Calculated properties

At the HSE level, BaSrP2Se6 [P21] shows a computed band gap of 3.19 eV.
At the r2SCAN+U level, Fe3VO6 [C2/m] shows a computed band gap of 0.96 eV.
At the HSE level, MgBr2 [P-3m1, No. 164] shows a computed band gap of 5.58 eV. Experimentally, it has a band gap of 8.2 eV.
At the r²SCAN level, Hf3In4O12 [R3, No. 146] shows a computed band gap of 3.24 eV.